First-principles data

compound & space group & theory & result \\
\hline
MgGaF$_6$ & Fm$\bar{3}$m & r²SCAN & mean Bader basin volume V$_{Bader}$ of Mg 4.4 Å3; mean Bader basin volume V$_{Bader}$ of Ga 6.3 Å3; mean Bader basin volume V$_{Bader}$ of F 15.6 Å3 \\
Ag4Te3Se2 & C2/m & r2SCAN+rVV10 & mean Bader basin volume V$_{Bader}$ of Ag 21.6 Å3; mean Bader basin volume V$_{Bader}$ of Te 32.0 Å3; mean Bader basin volume V$_{Bader}$ of Se 28.5 Å3 \\
Nb$_2$Ga$_3$Al$_3$ & P$\bar{4}$m2 & r²SCAN & mean Bader basin volume V$_{Bader}$ of Nb 18.5 Å3; mean Bader basin volume V$_{Bader}$ of Ga 17.4 Å3; mean Bader basin volume V$_{Bader}$ of Al 11.9 Å3 \\
Y$_2$HfS$_5$ & Pnma & r²SCAN & mean Bader basin volume V$_{Bader}$ of Y 14.2 Å3; mean Bader basin volume V$_{Bader}$ of Hf 12.1 Å3; mean Bader basin volume V$_{Bader}$ of S 24.3 Å3 \\
Pb$_2$NiPdO$_6$ & R3 & r2SCAN+U & mean Bader basin volume V$_{Bader}$ of Pb 16.8 Å3; mean Bader basin volume V$_{Bader}$ of Ni 9.0 Å3; mean Bader basin volume V$_{Bader}$ of Pd 11.1 Å3; mean Bader basin volume V$_{Bader}$ of O 11.8 Å3 \\
La$_3$RuCu & P$\bar{1}$ & r²SCAN & mean Bader basin volume V$_{Bader}$ of La 28.2 Å3; mean Bader basin volume V$_{Bader}$ of Ru 28.5 Å3; mean Bader basin volume V$_{Bader}$ of Cu 24.5 Å3 \\
Mn$_{20}$Si$_{12}$C & P2/m & r²SCAN & mean Bader basin volume V$_{Bader}$ of Mn 11.0 Å3; mean Bader basin volume V$_{Bader}$ of Si 14.4 Å3; mean Bader basin volume V$_{Bader}$ of C 9.7 Å3 \\
EuCo$_2$Ga$_3$ & Cmcm & r²SCAN & mean Bader basin volume V$_{Bader}$ of Eu 20.3 Å3; mean Bader basin volume V$_{Bader}$ of Co 14.3 Å3; mean Bader basin volume V$_{Bader}$ of Ga 17.0 Å3 \\